[GGA-PBEsol] Fe₄B₃ (C2/c, monoclinic): mean first-shell distance at the Fe site = 2.094 Å